Calculated properties

1. MoF bound to the silicon-terminated (10-11) face of hexagonal-phase MoSi2: rev-vdW-DF2 shortest bond from adsorbate Mo to surface Si 2.33 Å, shortest bond from adsorbate Mo to surface Mo 2.66 Å, Mo-F bond length within the adsorbate 1.88 Å